First-principles data

Compound  Space group  Method  Result
ReMoSe₄  Cmmm, No. 65  DFT (r2SCAN)  ρ 7.823 g/cm³; average nearest-neighbor distance 2.477 angstrom; a 8.595 angstrom; unit cell dimension b 8.611 angstrom; lattice constant c 3.431 angstrom; average of the 6 shortest interatomic distances from the Mo site 2.508 angstrom
C₁₄H₈N₂Se₃  Pca2₁, No. 29  r2SCAN+D4  orientationally averaged effective hole mass (harmonic average) 3.992 mₑ